DFT results

We ran DFT-r2SCAN on a Zn atom (neighbours O at 1.93, 1.95 and 2.03 Å; H at 1.65 Å; nearest metal Zn at 2.54 Å; 1.65 Å from the defect) at an O vacancy holding two H (charge 0; as two H on metals; the missing O was bonded to 1 In, 1 Ga and 1 Zn; nearest metals Zn at 2.1 Å, In at 2.1 Å, Zn at 2.7 Å, Ga at 3.0 Å and Ga at 3.1 Å) in amorphous InGaZnO4 (cooled at 3 K/ps) (remark: not checked against measurements; a learned potential made the glass; with the core hole its sign may differ) and found that its Zn 1s binding energy shift in the initial-state approximation, relative to the Zn mean in the pristine film is 0.39 eV and its Zn 1s binding energy shift in the initial-state approximation, relative to the same atom without the defect is 0.11 eV.